Calculated properties

MnCoFe2Pd6Ni6 [I4mm] by LDA (remark: doubtful: it includes the strain energy of another functional's geometry) → E$_{mix}$ (ref. MnFePd$_{3}$Ni$_{3}$ and CoFePd$_{3}$Ni$_{3}$, both P4mm) 0.548 meV atom⁻¹